Computed values

G0W0@ωB97X-D3(BJ)//ωB97X-D3(BJ) predicts that gaseous CBr3 (name: tribromomethyl radical) (remark: not checked against measurements) has an ionisation energy of occupied level 1, counted from the highest, degenerate levels grouped of 8.4 eV, an ionisation energy of occupied level 2, counted from the highest, degenerate levels grouped of 10.6 eV, an ionisation energy of occupied level 3, counted from the highest, degenerate levels grouped of 11.1 eV, an ionisation energy of occupied level 4, counted from the highest, degenerate levels grouped of 11.4 eV, an ionisation energy of occupied level 5, counted from the highest, degenerate levels grouped of 11.7 eV and an ionisation energy of occupied level 6, counted from the highest, degenerate levels grouped of 13.1 eV.
PBEsol ΔSCF on r²SCAN+rVV10 geometries predicts that a C atom (bonded to 3 H and N; one of 9 alike) of intact adsorbed Ta(NMe2)5 on bare W(110) (coverage 0.88 per nm²) (remark: its lab check passed, but had no case like this; partly dissociated, with a bond stretched by over 18%; at best metastable, as a reacted form is lower) has a C 1s binding energy (referenced to the Fermi level, calibrated to one measured line) of 285.15 eV.
DD-RSH-CAM predicts that the C interstitial (Cᵢ) in t-hafnium oxide (remark: a lower state may be missing; this method missed its lab check) has a (2+/2-) level relative to the valence band maximum of 4.49 eV and a (2+/2-) level's depth below the conduction band minimum of 2.86 eV.
HSE06-D3(BJ)//r²SCAN+rVV10 predicts that the etch step (*C)3Si• + ClF3(g) → (*C)3SiF + ClF2(g) (the dangling bond taking F from ClF3) on 4H-SiC(0001) slab whose top-layer Si atoms are each capped with a single H (0.98 nm² surface cell) (remark: not checked against measurements; a state is metallic, and so sensitive to the k-mesh; its electronic state is in doubt; on the hexagonally stacked one of this polytype's two terraces) has a relative energy of the adsorbed product state (separated reactants = 0) of -4.60 eV.
r2SCAN meta-GGA predicts that an H atom (of a hydroxyl; nearest O at 0.986 and 1.77 Å; its O has Ga at 1.86 Å (which has 4 O), Zn at 2.02 Å (4 O)) at interstitial H (charge +1; as a hydroxyl; nearest metals Ga at 2.3 Å, Ga at 2.3 Å, Zn at 2.4 Å, Ga at 2.7 Å and Zn at 3.0 Å) in amorphous Ga-Zn oxide (Ga:Zn = 1:1) (remark: such values missed their lab check, which had only other elements; a learned potential made the glass; includes a lasting rearrangement of the glass) has a quadrupolar coupling C_Q(²H) of 0.223 MHz and a η (EFG) of 0.11.
r²SCAN+rVV10 gives the band of the scissor of CH2 bonded to two C (2 modes per cell) at the reacting site after the step Ru(EtCp)2 → C14H17Ru* + H* (Ru(EtCp)2 dissociates at a C-H bond of an ethyl's CH3) on bare Ir(111) (1.0 nm² cell) (remark: the product may have lower forms) a fraction of the band's vibrational character from the assigned motion of 79 %.
PBE0-D3(BJ)/SMD//B3LYP-D4 gives Sc–O bond cleavage by HCl in the scandium silicate cluster model Sc(OH)₂(H₂O)-OSi(OH)₃ in aqueous solution (extra explicit H2O: 3, etchant: 1 mol/L, preassociated, pathway: metal binds incoming ligand first) (remark: this method missed its lab check; includes the metal's uptake of water; the metal may hold too few waters; forms with a further bridge, which can be much lower, were left out) a Gibbs free energy of the reactant complex relative to the separated reactants at 25 °C of -88.5 kJ mol⁻¹, a G_rel of the 1st TS (forming Sc–Cl bond, 25 °C, zero at separated reactants) of -63.4 kJ mol⁻¹, a Gibbs free energy of the first intermediate (bond intact, new non-water ligand on the metal) relative to the separated reactants at 25 °C of -79.8 kJ mol⁻¹, a G_rel of the 2nd TS (2 H transfers, T = 25 °C, zero at isolated reactants) of -51.4 kJ mol⁻¹, a second-intermediate free energy referenced to the free reactants (bond not yet broken, entering group other than water bonded to the metal, 25 °C) of -58.0 kJ mol⁻¹ and a ΔG(separated reactants → Sc-O cleavage TS3) at 25 °C of -38.4 kJ mol⁻¹.
binary-encounter-Bethe (BEB) theory on G0W0 levels//ωB97X-D3(BJ) gives gaseous CoEt(CO)3 (name: tricarbonyl(ethyl)cobalt) (remark: not checked against measurements) an electron-impact total ionization cross section (TICS) at 8 eV of 0.0160 Å², an electron-impact total ionization cross section (TICS) at 10 eV of 0.425 Å², an electron-impact total ionization cross section (TICS) at 12 eV of 1.04 Å², an electron-impact total ionization cross section (TICS) at 15 eV of 2.08 Å², an electron-impact total ionization cross section (TICS) at 20 eV of 5.38 Å² and an electron-impact total ionization cross section (TICS) at 30 eV of 11.1 Å².